YCuF6 (space group R-3, No. 148) by SevenNet-l3i5 (machine-learned potential) (remark: without LO-TO splitting) => top optical phonon 588 cm-1
YTiNi (space group Pnma, No. 62) by SevenNet-l3i5 (machine-learned potential) (remark: doubtful: it relaxed to a cell whose proportions differ from the given one's by over 8%; without LO-TO splitting) => top optical phonon 229 cm-1
AgAl2Se4 (space group P-42m) by HSE06 hybrid DFT (remark: without LO-TO splitting) => top optical phonon 386 cm-1
Sc4PAsSb2 (space group P2/m, No. 10) by PET-OMAD-S (machine-learned potential) (remark: without LO-TO splitting) => top optical phonon 298 cm-1
MgCd2Hg2Se5 (space group C2/m, No. 12) by PET-OMAD-S (machine-learned potential) (remark: without LO-TO splitting) => top optical phonon 204 cm-1
YBiO4 (space group I4_1/amd, No. 141) by GGA-PBEsol (remark: without LO-TO splitting) => top optical phonon 684 cm-1
Sc3Al3WO12 (space group R3, No. 146) by CHGNet 0.3.0+D3(BJ) (machine-learned potential) (remark: without LO-TO splitting) => top optical phonon 869 cm-1
MnGe3SSe3 (space group Cm, No. 8) by GGA-PBEsol (remark: not the ground state; without LO-TO splitting) => top optical phonon 200 cm-1
Fr3RbAg4 (space group Pmmm, No. 47) by GGA-PBEsol (remark: without LO-TO splitting) => top optical phonon 72 cm-1
V5MnFe4 (space group P4/mmm) by PET-OMat-S (machine-learned potential) (remark: without LO-TO splitting) => top optical phonon 326 cm-1
Ti2WCr3 (space group P4/mmm, No. 123) by MACE-MPA-0 (machine-learned potential) (remark: without LO-TO splitting) => top optical phonon 287 cm-1
V6CO2 (space group P-31m, No. 162) by GGA-PBEsol (remark: without LO-TO splitting) => top optical phonon 758 cm-1